With r2SCAN meta-GGA, we obtain for La2TiFeO6 [P4/mmm] a net spin moment of 0.4 μB/atom.

With DFT (PBEsol), we obtain for ZrTaC2 [R-3m] (+2.4% uniaxial deformation along [0001], cell otherwise fixed) a density of electronic states g(E) within roughly 0.2 eV on either side of the Fermi level of 0.290 states/eV per atom, a Fermi-surface average of v_F of 7.196 10⁵ m/s, an E(ε) − E(0) of 10.56 meV/atom and a longitudinal stress in uniaxial tension (+) or compression (−) of 12.09 GPa.

With DFT (PBE), we obtain for MnFeNi6 [P4/mmm] (+2.4% biaxial strain parallel to (001)) a lattice parameter along the a axis of 5.147 Å, a lattice constant c of 3.465 Å, a mass density of 8.374 g/cm³, a mean distance to the closest neighbouring atom of 2.503 Å, a shortest Ni nearest-neighbour distance of 2.494 Å and a longest Ni bond length in the first coordination shell of 2.610 Å.

With DFT (PBE), we obtain for BaMgGe [P4/nmm] an E_form of -0.6 eV atom⁻¹.

Calculations on CaSbCl [Fmmm] with PET-MAD-S 1.6 (machine-learned potential) yield an E_form of -1.5 eV atom⁻¹.

Calculations on TaW2 [Fmmm] (-2.4% biaxial strain parallel to (001)) with DFT (PBE) yield a lattice parameter along the a axis of 3.139 Å, a lattice constant b of 4.464 Å, a lattice constant c of 13.95 Å, a mass density of 18.65 g/cm³, a mean distance to the closest neighbouring atom of 2.728 Å and a shortest W nearest-neighbour distance of 2.728 Å.

With PET-OMat-S (machine-learned potential), we obtain for Cd3Hg3S5Te [P3m1] an E_form of -0.3 eV atom⁻¹.

With r2SCAN meta-GGA, we obtain for TaNbW2C4 [P2/m] a lattice parameter along the a axis of 5.404 Å, a lattice constant b of 3.128 Å, a lattice constant c of 5.414 Å, a mass density of 13.27 g/cm³, a mean distance to the closest neighbouring atom of 2.199 Å and a β angle of the conventional unit cell of 109.5 °.

With DFT (PBE), we obtain for tungsten digermanide (WGe2) [I4/mmm] (using the WSi2 cell parameters) a lowest optical phonon frequency at Γ (imaginary shown as negative) of 201.8 cm⁻¹.

Calculations on a sheet of nickelous oxide (NiO) (isotropic in-plane strain of -1.5%) with DFT-LDA (remark: doubtful) yield an E_vac − E_F of 5.1 eV.

Calculations on Sb4S3Se3 [Pmc21] (+1.2% uniaxial strain along [001]) with PBEsol+D3 yield an average electron effective mass of 0.39 m_e.

Calculations on MgSnGe2Sb4 [Cm] (ε_[010] = +1.5%, uniaxial) with r2SCAN meta-GGA yield a longest Mg bond length in the first coordination shell of 3.477 Å and a mean lateral strain ε_lat of -0.307 %.

Calculations on Co4NiSi10 [C2/m] (ε_[010] = -3.6%, uniaxial) with optB88-vdW yield a density of electronic states g(E) within roughly 0.4 eV on either side of the Fermi level of 0.298 states/eV per atom, an E(ε) − E(0) of 9.543 meV/atom and a longitudinal stress in uniaxial tension (+) or compression (−) of -6.014 GPa.

Calculations on BAlNP [R3m] with PET-OMAD-S (machine-learned potential) yield an E_form of -0.8 eV atom⁻¹.

With rev-vdW-DF2, we obtain for Hf2Si2SeS [P4mm] (ε_[001] = +0.5%, uniaxial) an E(ε) − E(0) of 0.121 meV/atom and a longitudinal stress in uniaxial tension (+) or compression (−) of 0.507 GPa.

With DFT (PBE), we obtain for a sheet of Sn4S2SeTe (remark: doubtful) an ionization potential of 4.3 eV.

With DFT (PBEsol), we obtain for α-cristobalite GeO2 [P41212] (-0.8% biaxial strain in the (110) plane) a lattice parameter along the a axis of 4.972 Å, a lattice constant c of 7.128 Å, a mass density of 3.944 g/cm³, a mean distance to the closest neighbouring atom of 1.753 Å, a shortest O nearest-neighbour distance of 1.753 Å and a longest O bond length in the first coordination shell of 1.756 Å. As measured, unstrained GeO2 (amorphous) has a density of 3.629 g/cm³. As measured, unstrained GeO2 (α-cristobalite type, P41212) has a = 4.99, c = 7.06 Å.

With DFT (PBE), we obtain for TaMo3C4 [Pm-3m] an E_form of -0.1 eV atom⁻¹.

With DFT-LDA, we obtain for HfZrS4 [P-3m1] (+3% biaxial strain in the (0001) plane) a lowest optical phonon frequency at Γ (imaginary shown as negative) of 31.30 cm⁻¹.

Calculations on LiRhIn2 [Fm-3m] with MS2 yield a theoretical E_g of 0.0 eV.

Calculations on Ge2SbS2I3 [Cmcm] with DFT (PBEsol) (remark: doubtful) yield a reciprocal of the direction-averaged inverse hole effective mass of 1.564 m_e.

Calculations on Fe3GaO6 [R3] with DFT (PBE) yield an E_form of -1.4 eV atom⁻¹.

Calculations on CuAlSn [I4mm] with DFT (PBEsol) yield an E_form of 0.1 eV atom⁻¹.

With DFT-LDA, we obtain for a sheet of indium(II) telluride (InTe) (remark: doubtful) an average electron effective mass of 0.13 m_e.